{"formula": "gas-phase DEA reaction HONO + e⁻ → NO2 + H⁻", "case": "parent molecule: nitrous acid", "xc": "B2GP-PLYP-D3(BJ)//ωB97X-D3(BJ)", "remark": "not checked against measurements", "thermochemical threshold energy at 0 K [eV]": 2.57}
{"formula": "gas-phase reaction Hf(iBu)(NMe2)3 → HfH(NMe2)3 + Me2C=CH2", "xc": "transition-state theory on ωB97M(2)//PBE0-D3(BJ)", "remark": "not checked against measurements", "log10 of the high-pressure rate constant in s⁻¹ (200 °C)": -1.3, "log10 of the high-pressure rate constant in s⁻¹ (300 °C)": 1.2, "log10 of the high-pressure rate constant in s⁻¹ (400 °C)": 3.0}
{"formula": "monoclinic ZrO2", "sg": "P21/c", "case": "interstitial N, charge -1, on the O site with 3 Zr at 2.05 to 2.16 Å, atom: N with 1 O at 1.49 Å and 3 Zr at 2.11 to 2.17 Å, part of the defect", "xc": "PBEsol ΔSCF on r2SCAN geometries", "remark": "such values missed their lab check", "core-level N 1s binding-energy shift (relative to N on O's site at charge -1) [eV]": 1.99}
{"formula": "a-SiOₓ (x = 1.5, Si44O66 model)", "case": "one H2 molecule", "xc": "transition-state theory on rev-vdW-DF2 on r2SCAN+rVV10 geometries", "remark": "not checked against measurements; the glass is a bond-switching model; uncertain by an order of magnitude or more; a real film may be far more permeable", "log10 of the permeability in mol/(m s Pa) (dilute gas, 25 °C, median over 5 cells)": -20.2, "log10 of the permeability in mol/(m s Pa) (dilute gas, 200 °C, median over 5 cells)": -17.5, "log10 of the permeability in mol/(m s Pa) (dilute gas, 400 °C, median over 5 cells)": -16.1, "log10 of the permeability in mol/(m s Pa) (dilute gas, 900 °C, median over 5 cells)": -14.6}
{"formula": "removal of one oxygen atom from an isolated BOF molecule to leave BF", "xc": "B2GP-PLYP-D3(BJ)//ωB97X-D3(BJ)", "remark": "not checked against measurements", "bond dissociation energy at 0 K [eV]": 7.46}
{"formula": "HCHO adsorbed on Al/Rh-terminated RhAl(110)", "xc": "detailed balance with unit sticking on optB88-vdW//rev-vdW-DF2", "remark": "the same calculation in rev-vdW-DF2 missed its lab check on binding energies", "log10 of the desorption rate constant in s⁻¹ (200 °C)": 5.0, "log10 of the desorption rate constant in s⁻¹ (300 °C)": 7.1, "log10 of the desorption rate constant in s⁻¹ (400 °C)": 8.5}
{"formula": "Mo5Si3 (pentamolybdenum trisilicide)", "sg": "I4/mcm, No. 140", "case": "molybdenum vacancy defect, site point group -42m, Wyckoff multiplicity 4", "xc": "r2SCAN", "relaxation volume (128-site supercell) [Å³]": -7.2}
{"formula": "C (carbon)", "sg": "Fd-3m, No. 227", "case": "substitutional silver, minimum-energy configuration at every charge state", "xc": "HSE06", "remark": "the spin is unsure", "change in formation energy at a hydrostatic volume change of -1.5% (charge -1, Fermi level at the valence band top) [meV]": 631, "change in formation energy at a hydrostatic volume change of +1.5% (charge -1, Fermi level at the valence band top) [meV]": -617, "change in formation energy at -2% biaxial strain in the (001) plane in the most favourable orientation (charge -1, Fermi level at the valence band top) [meV]": 1140, "change in formation energy at +2% biaxial strain in the (001) plane in the most favourable orientation (charge -1, Fermi level at the valence band top) [meV]": -1822, "change in formation energy at -1% strain under uniaxial stress along [110] in the most favourable orientation (charge -1, Fermi level at the valence band top) [meV]": 261}
{"formula": "layered hexagonal phase of Al0.75Sc0.25N with a boron cation fraction of 8.33%, constrained to stay flat", "case": "in-plane cell vectors of the wurtzite phase's (0001) plane scaled by 0% biaxial strain, one special quasi-random Al32Sc12B4N48 cell", "xc": "r2SCAN", "remark": "not checked against measurements", "lattice constant a [Å]": 3.210, "lattice constant c [Å]": 4.578}
{"formula": "SiH3Br adsorbed on Si-terminated tetragonal MoSi2(112)", "xc": "detailed balance with unit sticking on rev-vdW-DF2", "remark": "this method missed its lab check on binding energies", "log10 of the desorption rate constant in s⁻¹ (200 °C)": 11.6, "log10 of the desorption rate constant in s⁻¹ (300 °C)": 12.2, "log10 of the desorption rate constant in s⁻¹ (400 °C)": 12.5}
{"formula": "corundum (aluminium oxide)", "case": "oxygen vacancy defect, charge +1, spin 1/2, about C2 symmetry, nucleus: O with 4 Al at 1.84 to 1.98 Å, 1.84 Å from the atom with the most spin, mean of 2 alike", "xc": "HSE06", "isotropic ¹⁷O hyperfine coupling a [MHz]": -11.1, "axial ¹⁷O hyperfine coupling b (A∥ = a + 2b) [MHz]": -2.62, "quadrupole coupling eQVzz/h of ¹⁷O [MHz]": 2.26, "field-gradient asymmetry η": 0.60, "net spin on the atom (in its Voronoi cell) [electrons]": 0.018, "net s spin on the atom (in its PAW sphere) [electrons]": 0.001}
{"formula": "non-crystalline Si3N4 with 4.3 surface NH2 and 4.3 surface NH per square nanometer", "case": "reaction N-H* + Ru(tmm)(CO)3 → N-Ru(CO)3(tmm·H)* (Ru(tmm)(CO)3 = tricarbonyl(trimethylenemethane)ruthenium) at a full inhibitor layer of benzoic acid (bound by PhCOOH + NH2* → C7H5O2* + NH3; 4.3 per nm²), less one molecule per cell,, A = 1.16 nm² per cell", "xc": "optB88-vdW//r2SCAN+rVV10", "remark": "not checked against measurements; its edge-sharing tetrahedra may be unusually reactive; one patch of a glass that a learned potential made; the slab has a lower form", "reaction energy (from the separated reactants to the adsorbed products) [eV]": 1.56}